Calculated properties

According to r2SCAN meta-GGA, TmMg3Au2 (space group P-62m) has an incompressibility of 73 GPa.